Calculated properties

Compound & Symmetry & System & Theory & Remark & Result \\
\hline
pentatitanium trisilicide & P63/mcm & vacancy-assisted K migration, substituting for Ti, as a complex with a vacant Ti site & optB86b-vdW on r²SCAN geometries & not checked against measurements; activation energies built on it missed their lab check & diffusion barrier along [001] 2.82 eV; upper-bound activation energy for migration in three dimensions 3.97 eV; maximum saddle-point energy of the dopant-moving jumps, with the lowest dopant–vacancy pair as zero 2.82 eV \\
titanium monosilicide & Pnma & vacancy-assisted vanadium migration, Ti-site substitution plus Ti vacancy, b < c < a cell convention & PBEsol on r²SCAN geometries & not checked against measurements; activation energies built on it missed their lab check & diffusion barrier along [010] 3.51 eV; upper-bound activation energy for migration in three dimensions 3.68 eV; maximum saddle-point energy of the dopant-moving jumps, with the lowest dopant–vacancy pair as zero 3.56 eV \\
diffusion of the O vacancy along the (-101) twin boundary in monoclinic HfO2 & - & defect charge 0 & DD-PBE0 & the same calculation in r2SCAN missed its lab check; not relaxed in its magnetic state & diffusion barrier along [010] 2.23 eV; minimum migration barrier over directions, relative to the bulk value -0.11 eV; migration barrier in the easiest direction minus the bulk's, plus the segregation energy -0.27 eV \\
diffusion of the pair of substitutional B and a vacancy on Si sites along the coincidence interface of tetragonal WSi2(110) with Ti-terminated TiN(111) & - & 4:9 heterointerface supercell, azimuthal angle 0.2°, misfit strain of 1.2% and 0.4% accommodated in TiN & RPBE & the same calculation in r2SCAN missed its lab check; an idealized interface & diffusion barrier along [-111] 2.25 eV; in-plane migration barrier perpendicular to [-111] 2.25 eV; minimum migration barrier over directions, relative to the bulk value 1.61 eV; migration barrier in the easiest direction minus the bulk's, plus the segregation energy 0.45 eV \\
V2N & P-31m & Ti migration by the vacancy mechanism, on V's site, paired with a vacancy of V & PBEsol on r²SCAN geometries & not checked against measurements; a lower path may be missing; activation energies built on it missed their lab check & Em in the (001) plane 2.66 eV; upper-bound activation energy for migration in three dimensions 2.66 eV; maximum saddle-point energy of the dopant-moving jumps, with the lowest dopant–vacancy pair as zero 2.45 eV \\
diffusion of the interstitial O in bulk RhAl & - & - & DFT (r2SCAN) & this method missed its lab check & migration barrier Em 0.45 eV \\
titanium trialuminide & I4/mmm & vacancy-assisted W migration, initial configuration W on Al site plus V(Al), ground-state pair has W shifted to the Ti site & PBEsol on r²SCAN geometries & not checked against measurements; a lower, disordered structure isn't counted; an upper bound; activation energies built on it missed their lab check & Em in the (001) plane 1.40 eV; upper-bound activation energy for migration in three dimensions 2.05 eV; maximum saddle-point energy of the dopant-moving jumps, with the lowest dopant–vacancy pair as zero 1.29 eV \\
adatom of palladium on the (001)-oriented surface of MnP-type PdSi terminated by silicon atoms & - & most stable bulk-truncated termination & RPBE & the same calculation in r2SCAN missed its lab check on pure metals' adatoms; its lowest form is 2 × Si vacancy plus 2 × Si adatom plus Pd adatom; a lower path may exist; a lower form of the defect may exist; may depend on the cell's size; this ideal face wouldn't be stable in equilibrium & diffusion barrier Em along [010] 1.28 eV; migration energy in the [010] direction referenced to the lowest metastable state on the path 1.05 eV; saddle-point energy for hopping along [010], referenced to the unreconstructed defect 0.67 eV; energy barrier to migration at right angles to [010] 1.54 eV; migration barrier across [010] relative to the lowest metastable state on the path 1.00 eV; saddle-point energy for hopping across [010], referenced to the unreconstructed defect 0.94 eV \\
titanium disilicide & Cmcm & vacancy-assisted Cd migration, on the Si site, paired with a V_Si, axes a < c < b & PBEsol on r²SCAN geometries & not checked against measurements; activation energies built on it missed their lab check & diffusion barrier along [100] 0.63 eV; in-plane (010) migration barrier, upper bound 0.66 eV; upper-bound activation energy for migration in three dimensions 2.16 eV; maximum saddle-point energy of the dopant-moving jumps, with the lowest dopant–vacancy pair as zero 0.37 eV \\
diffusion of the pair of substitutional Ge and a vacancy on Si sites along the (114)[1-10] symmetric tilt grain boundary in C11b WSi2 & - & - & DFT-PBEsol & not checked against measurements & diffusion barrier along [1-10] 1.90 eV; diffusion barrier along [22-1] 2.80 eV; minimum migration barrier over directions, relative to the bulk value 1.08 eV \\
niobium & - & migration of the Pd(Nb)–V(Nb) pair, path: the lowest for long-range travel & DFT-PBEsol & an unconfirmed saddle & diffusion barrier 1.12 eV \\
zinc-blende GaP & F-43m & C migration by the interstitial mechanism, path: the lowest for long-range travel, charge +2 & hybrid DFT (HSE06) & not checked against measurements & diffusion barrier 1.32 eV; volume of migration, defined as +∂Em/∂p 4.1 Å³; dE_m/dε for in-plane biaxial strain, (001) plane (ε > 0 in tension, min. over orientations) -72 meV/%; strain derivative of the migration barrier for biaxial strain in the (001) plane (tensile positive), maximum over orientations 68 meV/%; lower limit over orientations of the slope of hopping barrier versus tensile strain, uniaxial loading along [110] -66 meV/%; (∂Em/∂ε)_max over orientations, uniaxial stress along [110], tension positive 66 meV/% \\
diffusion of the pair of substitutional Cu and a vacancy on Al sites along the coincidence interface of Al3Sc(111) with Ta-terminated WC-type TaN(0001) & - & 1:4 heterointerface supercell, azimuthal angle 0°, misfit strain of -1.6% and -1.6% accommodated in TaN & DFT-PBEsol & the same calculation in r2SCAN missed its lab check; an idealized interface & diffusion barrier along [10-1] 1.19 eV; diffusion barrier along [-12-1] 1.19 eV; minimum migration barrier over directions, relative to the bulk value 0.03 eV; migration barrier in the easiest direction minus the bulk's, plus the segregation energy 0.65 eV \\
molybdenum mononitride & Pnma & Rh hopping between interstitial positions, setting with b shortest and a longest & optB86b-vdW on r²SCAN geometries & not checked against measurements; the perfect host can distort, which makes this less sure & diffusion barrier along [010] 1.95 eV; migration barrier in all three dimensions 2.28 eV; transition-state solution energy of Rh, highest saddle, vs. elemental bulk Rh 9.14 eV \\
tantalum disilicide & P6222 & vacancy-assisted Nb migration, substituting for Ta, as a complex with a vacant Ta site & RPBE on r²SCAN geometries & not checked against measurements; an upper bound; activation energies built on it missed their lab check & diffusion barrier along [001] 5.28 eV; upper-bound activation energy for migration in three dimensions 5.30 eV; maximum saddle-point energy of the dopant-moving jumps, with the lowest dopant–vacancy pair as zero 5.09 eV \\
iridium & Fm-3m & vacancy-assisted Cd migration, substituting for Ir, as a complex with a vacant Ir site & RPBE on r²SCAN geometries & not checked against measurements & migration barrier in all three dimensions 2.39 eV; maximum saddle-point energy of the dopant-moving jumps, with the lowest dopant–vacancy pair as zero 0.76 eV; solute–vacancy binding enthalpy at 0 K (positive when the pair is bound) 0.26 eV \\